{"compound": "hexagonal potassium silver gold selenide (K2AgAuSe2)", "space_group": "P-6m2", "method": "DFT-PBEsol", "bulk modulus [GPa]": 35}